Computed values

Compound; Symmetry; System; Method; Remark; Result
Sn₄Au₃Ba₂Ge; P4̄m2; neutral Vac_Sn (site 2 of 3), 30-atom cell; r²SCAN; -; DOS near EF (about ±0.4 eV) 0.376 states/eV per atom
CuBa₂F₆; Cmce; -; PBEsol+DMFT; -; "largest long-lived d-shell local moment in the paramagnetic state 0.946 μB; largest equal-time local magnetic moment of any d shell 0.976 μB"
Cu₁₁CaSi; P1̄; neutral Hᵢ, 26-atom cell; r²SCAN; -; DOS near EF (about ±0.4 eV) 0.298 states/eV per atom
In₄CdAs₄Se; R3m; (112̄0)-oriented surface, 4.3 Å film; PET-OMAD-S (machine-learned potential); -; surface energy per unit area 0.43 J/m^2
AgAu₄Ni; P4/mmm; -; r²SCAN; -; heat of formation 0.01 eV/atom
VTaHfSi₆; P2; Sc_Ta, 1 in 4; MACE-MPA-0 (machine-learned potential); -; ΔE_sub 0.37 eV
PtRu₄; P6₃/mmc; (101̄0)-oriented surface, 9.4 Å film; rMS-RPBEl; doubtful: it includes the strain energy of another functional's geometry; surface energy per unit area 2.85 J/m^2
ZnAg₄Sc₅; P4/mmm; (110)-oriented surface, 9.5 Å film; r²SCAN; -; calculated Eg 0.00 eV
HgCdSn₄Se₂Te₄; C2; -; HSE; -; DOS near EF (about ±0.4 eV) 0.253 states/eV per atom
Sn₂Cd₃MgO₆; Pm; Sb_Sn (site 2 of 2), 1 in 8; HSE06+D3(BJ); -; "calculated maximum bandgap in the neighbourhood of the Fermi energy 0.769 eV; calculated gap between the highest occupied and lowest unoccupied levels 0.000 eV"
inverse spinel In₂MgO₄; Imma; Ge_In (6-fold site), 1 in 8; DFT-LDA; doubtful: it includes the strain energy of another functional's geometry; ΔE_sub 0.19 eV
Ba₄Te₂PS₇; P1; close pair; BEEF-vdW; doubtful: it includes the strain energy of another functional's geometry; pair interaction energy (negative = attractive) -3.791 eV
CuAg₂; C2/m; Pd_Ag (site 3 of 3), 1 in 24; SevenNet-l3i5 (machine-learned potential); -; ΔE_sub -0.21 eV
InRhRuTi; F4̄3m; (110)-oriented surface, 8.8 Å film; HSE; doubtful: it includes the strain energy of another functional's geometry; surface energy per unit area 2.17 J/m^2
Al₅Pd₂Zr; -; (100)-oriented slab, about 10 Å thick (on the ordered crystal's own axes), with Ga for the outermost Al; GGA-PBEsol; -; "average nearest-neighbour interatomic distance 2.586 Å; thickness between the outermost atoms 8.409 Å; separation between a replacement atom and the closest atom in the rest of the thin film 2.567 Å"
Mg3Au2In4; C2/m; -; GGA-PBEsol; -; mean interatomic distance between indium and its 4 nearest neighbouring atoms 2.896 Å